According to DFT-HSE06, Ti(SO4)(OH)2 (space group P-1, #2) has a calculated band gap of 4.71 eV.
At the DFT-PBEsol level, Zn3Re4Si5O6N10(010) (space group Pm, #6) (remark: may be polar) shows a surface energy of 2.11 J/m².
At the r2SCAN+rVV10 level, FeW18S35 (space group P3m1) shows a density of 7.71 g/cm³, an energy above competing phases of 51 meV/atom and a cohesive energy of 5.72 eV/atom.
According to DFT-r2SCAN, the (100) surface of Co4N (space group Pm-3m) has an adsorption energy of O by r2SCAN of -0.98 eV.